{"formula": "single-layer antimonene contacted by IrTe2", "xc": "r2SCAN+rVV10", "interfacial spacing [angstrom]": 3.05, "sheet-induced vacuum level shift [eV]": -0.777}
{"formula": "Bi(0001) on AlF3(01−12) (rhombohedral trifluoride structure)", "xc": "r2SCAN+rVV10", "interfacial separation [angstrom]": 2.07}
{"formula": "Bi(0001) in contact with ZrO2(001) (baddeleyite structure)", "xc": "r2SCAN+rVV10", "interfacial separation [angstrom]": 2.28}
{"formula": "Ni(001) in contact with La2O3(0001) (A-type sesquioxide type)", "xc": "r2SCAN+rVV10", "interfacial separation [angstrom]": 1.70}
{"formula": "Pd(111) in contact with HfO2(101) (tetragonal zirconia structure)", "xc": "r2SCAN+rVV10", "interfacial separation [angstrom]": 2.03}
{"formula": "Ti(0001) in contact with BaO-terminated BaZrO3(001) (cubic perovskite type)", "xc": "r2SCAN+rVV10", "interfacial separation [angstrom]": 2.47}
{"formula": "Zn(0001) in contact with TiO2(100) (rutile structure)", "xc": "r2SCAN+rVV10", "interfacial separation [angstrom]": 2.51}
{"formula": "Ru(0001) in contact with B2O3(01−11) (trigonal boria type)", "xc": "r2SCAN+rVV10", "interfacial separation [angstrom]": 2.05}
{"formula": "Pd(001) in contact with ZnWO4(010) (wolframite type)", "xc": "r2SCAN+rVV10", "interfacial separation [angstrom]": 2.06}
{"formula": "Sn(100) in contact with ZrO2(110) (polar orthorhombic hafnia structure)", "xc": "r2SCAN+rVV10", "interfacial separation [angstrom]": 2.43}
{"formula": "Co(0001) on ZnO(10−10) (wurtzite structure)", "xc": "r2SCAN+rVV10", "interfacial separation [angstrom]": 1.99}
{"formula": "Pt3Sn(111) in contact with SnO2(100) (rutile type)", "xc": "r2SCAN+rVV10", "interfacial separation [angstrom]": 1.98}
{"formula": "Rh(111) in contact with La2O3(0001) (A-type sesquioxide type)", "xc": "r2SCAN+rVV10", "interfacial separation [angstrom]": 2.19}
{"formula": "Pt3Sn(111) on Al2O3(11−20) (corundum structure)", "xc": "r2SCAN+rVV10", "interfacial separation [angstrom]": 2.28}
{"formula": "Mo(110) on TiO2(101) (rutile structure)", "xc": "r2SCAN+rVV10", "interfacial separation [angstrom]": 1.46}
{"formula": "In(101) in contact with KBr(001) (rock salt type)", "xc": "r2SCAN+rVV10", "interfacial separation [angstrom]": 3.59}